a single Al adatom on Ag(110) / transition-state theory on RPBE with r2SCAN+rVV10's prefactor (remark: the same calculation in r2SCAN+rVV10 missed its lab check on barriers; the prefactor is assumed, and may be tenfold off) / rate per path of the adatom exchange mechanism with a surface-layer atom at 25 °C 3.6e+10 s⁻¹ / rate per path of the adatom exchange mechanism with a surface-layer atom at 100 °C 8.8e+10 s⁻¹
gaseous Pt(acac)2, name: bis(acetylacetonato)platinum / G0W0@ωB97X-D3(BJ)//ωB97X-D3(BJ) (remark: not checked against measurements) / electron binding energy of occupied level 1, numbered downward from the highest with degenerate levels taken together 7.7 eV / electron binding energy of occupied level 2, numbered downward from the highest with degenerate levels taken together 8.2 eV / electron binding energy of occupied level 3, numbered downward from the highest with degenerate levels taken together 8.3 eV / electron binding energy of occupied level 4, numbered downward from the highest with degenerate levels taken together 8.8 eV / electron binding energy of occupied level 5, numbered downward from the highest with degenerate levels taken together 8.9 eV / electron binding energy of occupied level 6, numbered downward from the highest with degenerate levels taken together 9.5 eV